First-principles data

inverse perovskite Ba3GeO (100) in Pnma by r²SCAN+rVV10 → valence band maximum below the vacuum level 1.80 eV
Hf2CN in P63/mmc by r2SCAN → density 12.91 g/cc, energy relative to the most stable decomposition products 178 meV per atom, atomization energy per atom 7.67 eV per atom, density of states at the Fermi energy 0.26 per eV per atom
MgCl2 in P42/mnm by HSE06 → theoretical energy gap 6.08 eV [measured: MgCl2 (R-3m): band gap 9.2 eV]
SrMn4P6O24 in P21 by r²SCAN+U → bulk modulus K 109 GPa
orthorhombic TaLaO4 by r2SCAN (remark: no self-trapped carrier was found) → E_ST (electron) 0.00 eV
CoGe in Pnma by r2SCAN → volume per atom 13.1 Å³ per atom
TiAs2O7 in C2/c, neutral oxygen vacancy defect (Vac_O), O-rich regime by r2SCAN → E_f 1.84 eV
V6N7 in P-6m2 by r2SCAN → formation enthalpy -1.17 eV per atom
VW2O6 in P42/mnm, (210) surface by r2SCAN → surface energy per unit area 1.43 J m-2
RuMg in P4/nmm by r2SCAN → shear modulus G 66 GPa, Young's modulus E 159 GPa
orthorhombic BeSiN2 (120) in Pna21 by r2SCAN → valence band maximum below the vacuum level 5.74 eV
Rb2GeTe3O12 in P-31m, spin polarisation off by r²SCAN+U → density 4.63 g/cc